Simulation summary

rev-vdW-DF2 predicts that S1 Se1 Zr1 (space group P63mc, #186) has an energy difference ΔE with respect to the P3m1 phase of 6.03 meV per atom.
PET-MAD-S 1.6 (machine-learned potential) predicts that Pd1 Se1 Te1 (space group Pmn21, #31) has an energy difference ΔE with respect to the P3m1 phase of 48.71 meV per atom.
DFT (PBEsol) gives AgGaS2 (space group R3m) an energy difference ΔE with respect to the P3m1 phase of 37.57 meV per atom.
DFT-LDA predicts that Mg2STe (space group R3m) (remark: doubtful: it includes the strain energy of another functional's geometry) has an energy difference ΔE with respect to the P3m1 phase of 7.16 meV per atom.
RPA@r2SCAN gives Hf1 N2 Zn1 (space group I41/amd, #141) an energy difference ΔE with respect to the P3m1 phase of 34.68 meV per atom.
PBEsol+D3 gives Zn2SeTe (space group I-42d) an energy difference ΔE with respect to the P3m1 phase of -20.93 meV per atom.
WC predicts that CuAu-I ordered In0.5Ga0.5As (remark: doubtful: it includes the strain energy of another functional's geometry) has an energy difference ΔE with respect to the P3m1 phase of -18.61 meV per atom.